| Compound | Symmetry | System | Theory | Remark | Result |
|---|---|---|---|---|---|
| Si | - | scandium substitutional, total spin moment of 1 μB in the 0 charge state and 0 μB in the -1 charge state | r2SCAN meta-GGA | the carrier changes its orbital on the way; from an extrapolated curve; such barriers missed their lab check, and real ones can be far lower | classical activation energy for hole capture at charge -1, from the CC diagram 0.00 eV; non-radiative hole-capture barrier by Marcus theory, starting from charge state -1 0.00 eV |
| alpha-Al2O3 | R-3c, rhombohedral | bromine substitutional on oxygen, total spin moment of 2 μB in the +3 charge state and 1 μB in the +2 charge state | HISS | one charge is never the lowest (negative U); the spin is unsure; such barriers missed their lab check, and real ones can be far lower | classical activation energy for hole capture at charge +2, from the CC diagram 0.03 eV; non-radiative hole-capture barrier by Marcus theory, starting from charge state +2 0.03 eV |
| GaN | - | nitrogen vacancy complexed with a lithium substitutional on gallium, total spin moment of 0 μB in the +1 charge state and 1 μB in the 0 charge state | DD-r2SCAN | one charge is never the lowest (negative U); from an extrapolated curve; such barriers missed their lab check, and real ones can be far lower | Eb,n (classical, CC diagram, q = +1 before capture) 0.28 eV |
| InGaZnO4 | P2/m | interstitial N, with its cations ordered, net spin 1 μB at charge +2 and 2 μB at charge +1, in a metastable form at charge +2 | HISS | one charge is never the lowest (negative U); the carrier changes its orbital on the way; from an extrapolated curve; such barriers missed their lab check, and real ones can be far lower | classical activation energy for hole capture at charge +1, from the CC diagram 0.09 eV |
| 4H-SiC | - | magnesium substitutional on silicon, Si(k) site, total magnetization 1 μ_B (q = -1) and 0 μ_B (q = -2) | HSE06 hybrid DFT | from an extrapolated curve; such barriers missed their lab check, and real ones can be far lower | classical activation energy for hole capture at charge -2, from the CC diagram 0.72 eV |
| monoclinic ZrO2 | P21/c, monoclinic | tellurium substitutional on oxygen, oxygen site having 3 zirconium neighbours, mean distance 2.09 Å, excess of spin-up over spin-down worth 0 μB at charge +2 and 1 μB at charge +1, charge +1 relaxed to a metastable form | HISS | it has rearranged away from the named sites; one charge is never the lowest (negative U); the host also self-traps holes; such barriers missed their lab check, and real ones can be far lower | classical activation energy for hole capture at charge +1, from the CC diagram 1.23 eV; non-radiative hole-capture barrier by Marcus theory, starting from charge state +1 0.74 eV |
| α-quartz SiO2 | P3221 | Br on O's site, net spin 0 μB at charge +1 and 1 μB at charge 0 | HSE06 hybrid DFT | one vibration describes it poorly; such barriers missed their lab check, and real ones can be far lower | classical activation energy for hole capture at charge 0, from the CC diagram 1.70 eV |
| β-Si3N4 | P63/m, hexagonal | rhenium substitutional on silicon, total spin moment of 1 μB in the 0 charge state and 0 μB in the -1 charge state | HSE06 hybrid DFT | such barriers missed their lab check, and real ones can be far lower | Eb,n (classical, CC diagram, q = 0 before capture) 1.06 eV; Marcus barrier for electron capture in charge state 0 1.01 eV |
| m-HfO2 | - | interstitial hydrogen complexed with a strontium substitutional on hafnium, spin state with total moment 1 μB for defect charge +2 and 0 μB for defect charge +1, metastable form of the defect at charge +1 | HSE06 hybrid DFT | such barriers missed their lab check, and real ones can be far lower | Eb,n (classical, CC diagram, q = +2 before capture) 2.48 eV |
| zinc-blende SiGe | - | silicon vacancy complexed with a carbon substitutional on silicon, alloy with ordered site occupancy, spin-only moment 1 μ_B at charge state +1, 0 μ_B at charge state 0 | DD-r2SCAN | the same atoms are lower as another defect; the spin is unsure; may be a broken-symmetry spin state; from an extrapolated curve; such barriers missed their lab check, and real ones can be far lower | classical activation energy for hole capture at charge 0, from the CC diagram 0.00 eV |
| β-Ga2O3 | C2/m | Tc on Ga's site, on the Ga site with 6 O neighbours at a mean 2.00 Å, net spin 3 μB at charge +1 and 2 μB at charge 0 | HISS | such barriers missed their lab check, and real ones can be far lower | Eb,n (classical, CC diagram, q = +1 before capture) 0.05 eV; Marcus barrier for electron capture in charge state +1 0.05 eV |
| Si2N2O | Cmc21, orthorhombic | silicon vacancy, spin state with total moment 1 μB for defect charge -1 and 0 μB for defect charge -2, metastable form of the defect at charge -1 | HISS | one charge is never the lowest (negative U); from an extrapolated curve; such barriers missed their lab check, and real ones can be far lower | classical activation energy for hole capture at charge -2, from the CC diagram 0.60 eV |